{"formula": "Y2AsSe", "sg": "#166", "xc": "r2SCAN", "Re(ε) at 633 nm": 2.9, "imaginary part of the relative permittivity at 633 nm": 0.97}
{"formula": "LaNiCuGaSn", "sg": "#129", "xc": "r2SCAN", "Re(ε) at 633 nm": -3.0, "imaginary part of the relative permittivity at 633 nm": 12}